Calculated properties

We ran r2SCAN+rVV10 on rhombohedral HgPb₄ in R-3m, #166 and found that its magnetic moment is 0.00 μB/atom.
We ran r2SCAN+rVV10 on monoclinic ZnBeSi₂N₄(0 1 0) surface in Pc, #7 and found that its semilocal electron affinity is 1.61 eV and its semilocal ionisation energy is 6.69 eV.
When hexagonal Hf₂Ta₂Al₃ in P6/mmm, #191 is calculated with RPBE (remark: +1.02 eV and +0.88 eV on other faces), the adsorption energy of H less that of OH by RPBE is 0.70 eV.
We ran HSE06 on monoclinic CsSnSbTe₃ in P2₁/m, #11 and found that its theoretical band gap is 1.09 eV.